At the dielectric-dependent r2SCAN hybrid on r2SCAN geometries level, P substituting for C at the 90° C-core basal Shockley partial in SiC in P6₃mc (4H polytype, Burgers vector 1/3⟨1-100⟩, line along ⟨11-20⟩, glide plane (0001), core structure: glide set, with the single-period reconstruction, one defect per 12.3 Å of line) (remark: the same calculation in r2SCAN missed its lab check in Si; the clean core has a lower form, which was corrected for; the core shifts or is rebuilt, so it depends on the defects' spacing) shows a segregation energy to the dislocation for charge state +1, sign chosen so that positive means attraction of 1.79 eV.

At the r2SCAN ΔSCF on r2SCAN+rVV10 geometries level, a C atom (bonded to 3 H, and to 3 Mo of the surface) of intact adsorbed CH3 on uncovered (110) face of molybdenum (at a coverage of 0.89/nm²) (remark: not checked against measurements) shows a XPS chemical shift of C 1s vs. C bonded to 4 H in CH₄(g) (adsorbate-free surface work function added) of -2.03 eV, an initial-state C 1s binding energy shift (vs. C bound to 4 H in gaseous CH₄, work function of the adsorbate-free surface added) of 2.07 eV and a final-state (FS) term of the C 1s CLS (ref. C bound to 4 H in CH₄ gas, adsorbate-free surface WF added) of -4.10 eV.

According to harmonic transition-state theory on optB88-vdW//rev-vdW-DF2, the dissociation of BH₂N(C(CH₃)(NCH₃))(CH₃)* into BHN(C(CH₃)(NCH₃))(CH₃)* and H* on Ru(0001) (remark: the same calculation in rev-vdW-DF2 missed its lab check on barriers; a lower, chelated state may have been missed) has a log10 of the rate constant of the forward reaction in s⁻¹ at 200 °C of 12.1, a log10 of the rate constant of the forward reaction in s⁻¹ at 300 °C of 12.4 and a log10 of the rate constant of the forward reaction in s⁻¹ at 400 °C of 12.6.

According to PBEsol + Landauer transport, the Co-substituted Σ5 (210)[001] STGB (Ru site) of CsCl-type RuAl (2.51 solute atoms/nm²) (remark: the same calculation in r2SCAN missed its lab check on pure metals' clean boundaries; the functionals differ widely on the added resistance; what a magnetic solute adds depends strongly on the functional; may not be converged; its magnetic state is unsure) has a ΔRA relative to the clean boundary of 0.2 fΩ m², a specific resistance (resistance × area) of 1.90 fΩ m², an electron reflection coefficient R (mean) of 71.8 % and an areal Landauer conductance of 0.3786 ×10¹⁵ S/m².

At the HSE06 hybrid DFT level, a Be_Mo center in 3R-MoS₂ (remark: a further charge may be stable) shows a highest thermodynamically stable charge state of 0.00 e.

According to r2SCAN meta-GGA, an O vacancy holding one H in amorphous In-Ti oxide (In:Ti = 5:1) (charge -1, with H bonded to In at 1.95 Å, Ti at 1.97 Å, and 2.50 Å from the nearest O) (remark: a learned potential made the glass; this method's wavenumbers just missed their lab check) has a highest harmonic vibrational frequency of H of 1180 cm⁻¹ and a Bader charge of H of -0.52 e.

At the r2SCAN+rVV10//rev-vdW-DF2 level, the reaction SiH₃Cl* → SiH₂Cl* + H* on Si-terminated IrSi(011) (axes b < a < c) precovered with 5.1 F per nm² (lateral cell area: 1.57 nm²) (remark: the same calculation in rev-vdW-DF2 missed its lab check on clean surfaces' barriers; it may split as it lands) shows a forward activation barrier from the adsorbed reactant of 0.03 eV.

At the r2SCAN-D4/SMD//B3LYP-D4 level, the aqueous cleavage of the Ge-O bond of Ge(GeH3)(OH)2-OGeH3 (a cluster model of germanium's native oxide) by HF2⁻ (3 further explicit waters, etchant at 1 mol/L, associative path) (remark: this method missed its lab check) shows a free energy of activation ΔG_act (25 °C, max. rise from reactants or any prior minimum) of 34.2 kJ mol⁻¹ and a decadic logarithm of the Eyring–Polanyi rate per bond in s⁻¹ at 25 °C with etchant at 1 mol dm⁻³ of 6.8.

According to HSE06 on r2SCAN geometries, an O atom (bonded to 4 In at 2.10 to 2.27 Å) in amorphous In-Zn oxide (In:Zn = 5:1) (defect-free, quenched sample 7) (remark: such values missed their lab check; a learned potential made the glass) has a C_Q(¹⁷O) of 2.06 MHz.

According to RPBE on r2SCAN+rVV10 geometries, a shorted capacitor of wurtzite Al0.67Sc0.33N (0001) on Pt(111) and under W-ended WN(0001) (8 cation planes thick, ordered alloy with zigzag chains of the rarer cation, fcc Pt and NiAs-type WN strained to fit the film, abrupt single-domain model, at the bottom electrode) (remark: the same calculation in r2SCAN+rVV10 missed its lab check; includes any change in the interface's bonding) has a change in electron Schottky barrier height on polarization reversal (P away from minus toward the electrode) of -0.41 eV.

At the rev-vdW-DF2 level, CH₃CH₂O adsorbed on Ir(111) already carrying 2.9 CH₂CHCH₂ adsorbates per square nanometre (lateral cell area: 1.03 nm²) (remark: the layer rearranges into a higher form than its reference, and a lower one may exist) shows a closest O(ads)–Ir(surf) contact of 2.00 angstrom, a length of the longest C-H bond within the adsorbed species of 1.13 angstrom, a C–C bond length in the adsorbate of 1.52 angstrom and a C–O bond distance in the adsorbate of 1.40 angstrom.

According to harmonic transition-state theory on rev-vdW-DF2, the reaction Ti(Cp)* → Ti(cyclo[CCHCHCHCH])* + H* on Si/Ti-terminated Ti5Si3(0001) (remark: this method missed its lab check on barriers; the program warned about an electronic state) has a log₁₀(k_−1/s⁻¹), reverse step, per site with θ = 1 for each reacting adsorbate, T = 300 °C of 0.2.

According to HSE06 hybrid DFT, N on O's site next to a vacancy of O in rhombohedral LaAlO3 in R-3c (in its lowest form at each charge) (remark: rough, as the host's stress is far from linear; the supercell may bias an open shell's anisotropy; its two charges lie on unlike sites or axes; not checked against measurements) has a thermodynamic transition level ε(+1/0) relative to the valence band maximum at a hydrostatic volumetric strain of -1.5% of 3.742 eV, a thermodynamic transition level ε(+1/0) relative to the valence band maximum at a hydrostatic volumetric strain of +1.5% of 3.748 eV, a CTL (+1/0) referenced to the valence band edge, +2% in-plane biaxial strain on (001) of 3.638 eV, a (+1/0) charge transition level above the VBM at -1% strain under uniaxial stress along [100], most favorable defect orientation of 3.656 eV and a (+1/0) charge transition level above the VBM at +1% strain under uniaxial stress along [100], most favorable defect orientation of 3.724 eV.

At the CCSD(T)//ωB97X-D3(BJ) level, the gas-phase ligand exchange via proton transfer Al(CH₃)₃ + (CH₃)₂NNH₂ → Al(CH₃N(CH₃)NH)(CH₃)₂ + CH₄ (remark: the same calculation in ωB97M-V missed its lab check on activation energies) shows an activation enthalpy at 298 K relative to the separated reactants on the singlet surface of 11.5 kJ mol⁻¹.

According to r2SCAN meta-GGA, an O vacancy with added H near the interface of SiO2 on Si(001) (5.3 Å into the amorphous SiO2 from interface 1) (remark: one site in one model; one charge is only metastable; the same calculation in HSE06 missed its lab check) has an ε(0/-1) − E_VBM, Si of 1.17 eV.

According to r2SCAN meta-GGA, Hᵢ-N_O in α-SnO (charge 0, C1 but nearly Cs symmetry, local vibrational mode: the 3rd highest of 4, a bend or wag of H across its bond to N) has a KE(defect H)/KE(mode) of 0.51, a KE(defect N)/KE(mode) of 0.43 and a tilt of the defect H atom's oscillation direction away from the c-axis of 89 °.

According to PBEsol on r2SCAN+rVV10 geometries, the short-circuited Pt/BaTiO₃/Pt heterostructure (tetragonal P4mm film, all layers (001)-oriented) (17 cation planes (TiO₂ termination), fcc Pt in-plane strained to match the film, abrupt single-domain, top-side terminal cations entirely replaced by Hf, P up with the top interface on its head side) (remark: not checked against measurements; a band edge may be pinned at the Fermi level; carriers spilled into the film in r2SCAN+rVV10, so barriers and fields reflect a pinned band edge, not the interface in the reference capacitor) has a shift in the top-electrode electron injection barrier, referenced to the stoichiometric interface of 0.71 eV.

At the r2SCAN+rVV10 level, the band of the Si-O stretch of OH bonded to Hf and Si (one mode per cell) at the reacting site after the step O-HfCl3* + H2Se → O-HfCl2(SeH)* + HCl (earlier: HfCl4 binds at O-H and loses Cl as HCl) on α-cristobalite SiO₂(101) surface with 4.9 single silanol groups per nm² (A_cell = 1.6 nm²) (remark: the product may have lower forms) shows an average length of the bonds undergoing the stretching vibration of 1.678 angstrom and an axial component of the bond's Cartesian interatomic force constant of 18.3 eV/Å².

According to r2SCAN meta-GGA, an O atom (bonded to 2 In and 1 Ga; 2.98 Å from the defect) at interstitial H (charge +1; as a hydroxyl; nearest metals Ga at 2.5 Å, In at 2.5 Å, In at 2.6 Å, In at 2.6 Å and In at 3.1 Å) in amorphous In-Ga oxide (In:Ga = 3:1) (remark: such values missed their lab check; a learned potential made the glass) has a C_Q(¹⁷O) of 5.48 MHz and a quadrupolar asymmetry of 0.65.

According to r2SCAN+rVV10//rev-vdW-DF2, the reaction NiCp(NO)* → Ni(NO)* + (Cp)* on Ni/Si-terminated NiSi(111) precovered with 2.6 N(CH3)2 per nm² (lateral cell area: 1.16 nm²) (remark: the same calculation in rev-vdW-DF2 missed its lab check on clean surfaces' barriers; the layer rearranges into a higher form than its reference, and a lower one may exist; the path may rise further; only an estimate, as no saddle converged) has a transition-state level on the energy profile, with the gas-phase reactant as zero of -0.83 eV.

According to r2SCAN meta-GGA, As on N's site next to Be on Ga's site in wurtzite GaN in P63mc (charge +1, atom: As with 1 Be at 2.21 Å, 1 N at 2.22 Å and 3 Ga at 2.30 to 2.50 Å, part of the defect) has a ground-state Bader charge of As of -0.48 e.

At the PBEsol on HSE06 geometries level, vanadium at the Ti position in rutile TiO₂ (charge 0, spin 1/2, about C2v symmetry, nucleus: O with 2 Ti at 1.89 Å and 1 V at 2.16 Å, 2.16 Å from the atom with the most spin) (remark: its structure isn't quite that of the measured centre) shows an isotropic hyperfine parameter a for ¹⁷O of 0.54 MHz, an anisotropic part b of the ¹⁷O hyperfine interaction (A∥ = a_iso + 2b) of -0.33 MHz, an oxygen-17 quadrupole coupling constant (QCC) of -1.69 MHz and a net spin within the atom's Voronoi cell of -0.003 electrons.

According to transition-state theory on PBEsol, a single adatom of Ti at a step of type A (square microfacet) on Hf(0001) (remark: the same calculation in r2SCAN+rVV10 missed its lab check on barriers) has a per-path rate constant for hopping along the foot of the step at 25 °C of 4100 s⁻¹, a per-path rate constant for hopping along the foot of the step at 100 °C of 270000 s⁻¹, a per-path rate constant for hopping along the foot of the step at 250 °C of 3.3e+07 s⁻¹ and a per-path rate constant for hopping along the foot of the step at 400 °C of 4.7e+08 s⁻¹.

According to HSE06 ΔSCF on r2SCAN geometries, Hᵢ-V_O in rock-salt MgO (charge +1, atom: Mg with 5 O at 2.02 to 2.08 Å, 2.2 Å from the defect) (remark: such values missed their lab check, which had only other elements; the H fills the vacancy; the frozen core may make Mg's shifts 10 to 20% too large) has a Mg 2p core-electron binding energy shift (ΔCEBE) relative to the pristine lattice of 0.59 eV.

According to r2SCAN meta-GGA, an O atom (bonded to 4 In; 3.34 Å from the defect) at an O vacancy with one H 4.0 Å away (charge -1; as H on metal; the missing O was bonded to 4 In; the metals nearest to the vacant site are In at 1.7 Å, In at 1.9 Å, In at 2.0 Å, Zn at 3.7 Å and Ga at 3.8 Å) in In-Ga-Zn oxide (amorphous, 4:1:1 metal atomic ratio) (remark: such values missed their lab check; a learned potential made the glass; metals trap two of the electrons, and in HSE06 such forms are almost never as stable as charge +1) has a C_Q(¹⁷O) of 1.61 MHz and a quadrupolar asymmetry of 0.80.

At the HSEsol level, a La_Al center in corundum (Al₂O₃) (ground-state structure at each charge state q) (remark: not checked against measurements) shows a lowest principal elastic dipole moment at charge 0 (positive sign: defect expands the lattice) of 17.7 eV, an intermediate eigenvalue of the elastic dipole tensor in charge state 0 (positive for lattice expansion) of 35.0 eV and a highest principal component of the elastic dipole tensor, P_max (charge state 0, positive for expansion of the host) of 35.0 eV.

At the RPBE level, near-interface Ge dangling bond (back bonds: 2 Ge, 1 O) in GeO₂ on Ge(001) (0.9 Å into the Ge from interface 1, total charge 0, reaction: Ge• + HF → Ge-F + H) (remark: one path at one site in one model; a route with other bond changes is lower; an end point may not be fully relaxed; more than one step, with one saddle converged; the path dips below its start; not checked against measurements) shows a forward energy barrier of 1.62 eV.

According to PBE0-D3(BJ) on r2SCAN+rVV10 geometries, the reaction Ca-O + NH3 → Ca-NH2 + H-O of one molecule with one Ca-O bond in amorphous-phase CaMgSi₂O₆ (one scissile bond of 2.38 Å picked for a low-energy TS, attacked Ca centre bearing 5 O, departing O bearing 1 Si and 3 Ca at 112°, 118° and 136° to the scissile bond) (remark: barely checked against measurements; a learned potential made the glass; other bonds change too; probably about 0.2 eV too low, to judge by coupled cluster on molecules; the search is unsure in glasses with a metal) has a ΔE‡ (relative to the separated gas molecule and glass) of 0.80 eV and an activation barrier ΔE‡ referenced to the molecule's most stable precursor state at the bond of 0.86 eV.

At the RPBE level, VC in Fm-3m (in tension along [111], other stresses relaxed) (remark: past the first instability in r2SCAN) shows a true stress in tension at 10% strain of 40.7 GPa, a true stress in tension at 12.5% strain of 48.7 GPa, a true stress in tension at 15% strain of 55.5 GPa, a true stress in tension at 17.5% strain of 60.8 GPa, a true stress in tension at 20% strain of 64.4 GPa and a true stress in tension at 22.5% strain of 67.2 GPa.

At the r2SCAN+rVV10 level, Ge(100)-(2×1), with one OH and one H on each dimer, and every OH on the same side of the row, after replacing 1.6 OH per nm² by Cl (1.28 nm² cell) (remark: this method missed its lab check on level shifts) shows a vacuum-referenced VBM of the slab's upper half of -5.63 eV and an E_CBM − E_vac for the slab's top half of -4.25 eV.

According to B3LYP-D4/C-PCM, the first intermediate in the aqueous cleavage of the Si-O bond of Si(OH)2F-OSi(OH)3 (a cluster model of SiO2) by water (1 further explicit water, in pure water, associative path; at this point: adduct) has an interatomic distance r(Si-O) for the bond to the departing group of 1.641 angstrom.

According to rev-vdW-DF2//r2SCAN+rVV10, the reaction GeH3SiH3(g) + H* → SiH3* + GeH4(g) (exchange with a surface group; the molecule's Si atom gives one of its own H atoms to the leaving group, and takes the surface's) at a surface Si atom on H-terminated Si(111) (lateral cell size 1.15 nm²) (remark: not checked against measurements) has an activation energy from the adsorbed state of 1.74 eV, an E(TS) − E(separated reactants) of 1.50 eV, a reverse activation barrier E_a,r with respect to the adsorbed products of 1.89 eV and an overall activation energy (maximum energy increase from any state to any later state, including desorption) of 1.74 eV.